{"compound": "HfSnPt2S8", "space_group": "C2/m", "method": "r2SCAN+rVV10", "mean distance from the S site to its 3 nearest neighbours [Å]": 2.474}
{"compound": "Al7P6Sb", "space_group": "Cm", "system": "-0.75% uniaxial strain along [010]", "method": "PET-OMat-S (machine-learned potential)", "volume [Å³/atom]": 21.9}
{"compound": "SnNbS2Se2", "space_group": "P-3m1", "system": "ε_biax = -0.5% in the (0001) plane", "method": "rev-vdW-DF2", "volume [Å³/atom]": 22.1}
{"compound": "TlBa2PCl2", "space_group": "P-6m2", "system": "(0001)-plane biaxial strain: +4.5%, cell clamped out of plane", "method": "DFT (r2SCAN)", "mean electron mass [m_e]": 0.43}
{"compound": "Sr2SnGeO6", "space_group": "C2/m", "method": "DFT (r2SCAN)", "volume [Å³/atom]": 12.2}
{"compound": "Li2TeI6", "space_group": "R-3", "method": "rVV10", "remark": "doubtful", "mean electron mass [m_e]": 0.89}
{"compound": "AuBaF5", "space_group": "P-1", "method": "DFT (PBEsol)", "density [g/cm³]": 5.215, "mean distance to the nearest neighbour [Å]": 2.075, "lattice constant a [Å]": 4.883, "lattice constant b [Å]": 4.902, "lattice constant c [Å]": 6.305, "mean distance from the Ba site to its 6 nearest neighbours [Å]": 2.645}
{"compound": "USbBi", "space_group": "P4/nmm", "method": "DFT (r2SCAN)", "calculated band gap [eV]": 0.00}